Formula	Space group	Theory	Result
PtAg₃	R3̄m	DFT (r2SCAN)	stiffness coefficient c11 230 GPa; stiffness coefficient c12 107 GPa; stiffness coefficient c13 92.8 GPa; stiffness coefficient c33 214 GPa; stiffness coefficient c44 29.9 GPa; stiffness coefficient c14 14.7 GPa
HfIrGa₂	Cmcm	DFT (r2SCAN)	stiffness coefficient c11 260 GPa; stiffness coefficient c12 119 GPa; stiffness coefficient c13 162 GPa; stiffness coefficient c22 319 GPa; stiffness coefficient c23 106 GPa; stiffness coefficient c33 188 GPa
pyrite-type PdSb₂	-	DFT (r2SCAN)	stiffness coefficient c11 176 GPa; stiffness coefficient c12 55.8 GPa; stiffness coefficient c44 26.6 GPa
Au₇Al₅	C2/m	DFT (r2SCAN)	stiffness coefficient c44 25.1 GPa; stiffness coefficient c55 19.8 GPa; stiffness coefficient c66 41.7 GPa; stiffness coefficient c15 -0.5 GPa; stiffness coefficient c25 9.3 GPa; stiffness coefficient c35 13.1 GPa
MnIn₃O₆	R3̄	r2SCAN+U	stiffness coefficient c15 13.4 GPa
K2LiAlH6	R-3m	DFT (r2SCAN)	stiffness coefficient c11 63.8 GPa; stiffness coefficient c12 14.9 GPa; stiffness coefficient c13 6.2 GPa; stiffness coefficient c33 74.2 GPa; stiffness coefficient c44 20.6 GPa; stiffness coefficient c14 0.7 GPa
Ca₂LaAgTe₄	P2/m	r2SCAN+rVV10	stiffness coefficient c11 69.4 GPa; stiffness coefficient c12 27.8 GPa; stiffness coefficient c13 36.8 GPa; stiffness coefficient c22 77.2 GPa; stiffness coefficient c23 32.5 GPa; stiffness coefficient c33 69.8 GPa
Sr₆Co₄O₁₃	C2/m	r2SCAN+U	stiffness coefficient c46 -16.0 GPa
MnFe₂Rh₃	P4/mmm	DFT (r2SCAN)	stiffness coefficient c11 317 GPa; stiffness coefficient c12 139 GPa; stiffness coefficient c13 138 GPa; stiffness coefficient c33 305 GPa; stiffness coefficient c44 122 GPa; stiffness coefficient c66 121 GPa
BaPt₂Sb₂	C2/m	DFT (r2SCAN)	stiffness coefficient c11 119 GPa; stiffness coefficient c12 73.8 GPa; stiffness coefficient c13 73.5 GPa; stiffness coefficient c22 121 GPa; stiffness coefficient c23 72.2 GPa; stiffness coefficient c33 127 GPa
Sr₂OIF	Cmme	r2SCAN+rVV10	stiffness coefficient c44 8.3 GPa; stiffness coefficient c55 28.6 GPa; stiffness coefficient c66 8.6 GPa
Y₄IrTe₂S	P2/m	r2SCAN+rVV10	stiffness coefficient c44 51.0 GPa; stiffness coefficient c55 39.9 GPa; stiffness coefficient c66 39.6 GPa; stiffness coefficient c15 -11.6 GPa; stiffness coefficient c25 15.6 GPa; stiffness coefficient c35 -2.8 GPa